DFT results

crystal & symmetry & case & method & remark & result \\
\hline
zinc blende beryllium selenide & - & germanium incorporated on the selenium sublattice (GeSe), 1 in every 27 substituted & r2SCAN & doubtful & substitution energy 4.8 eV \\
(110)-oriented HfTi2C3 surface & I4/mmm, no. 139 & 13.3 Å thick film & PBEsol & - & work function 4.3 eV \\
Y2Ir3Ga & P63/mmc & neutral Y-on-Ir antisite, 36-atom cell & r2SCAN & - & mean outward shift of the defect site's first shell of neighbours 0.103 Å; largest shift of a host atom 0.188 Å \\
RbCdBiBr2Cl4 & C2, no. 5 & - & DD-r2SCANH & - & calculated band gap 6.1 eV \\
MgYAgCu & F-43m, no. 216 & neutral silver vacancy (VAg), 32-site supercell, all Δμ = 0 relative to the elemental phases & PBEsol & - & defect formation energy 0.7 eV \\
Ti2MoC2Si & P3m1, no. 156 & - & HSE12s & - & density of states within about 0.4 eV of the Fermi level 0.316 states/eV per atom \\
Ti5Fe4Rh & P4/mmm & - & PBEsol & - & bulk modulus 207 GPa \\
Mg2TaAlB8 & P6/mmm, no. 191 & neutral magnesium-on-aluminum antisite (MgAl), 48-atom supercell & LDA & - & density of states within about 0.4 eV of the Fermi level 0.171 states/eV per atom \\